{"formula": "CsTlSnF6", "sg": "P3m1", "xc": "PBE", "remark": "doubtful: the cell and its end members may not have kept one structure", "mixing energy relative to Tl2SnF6 and Cs2SnF6 in the P-3m1 structure [meV atom⁻¹]": -2.095}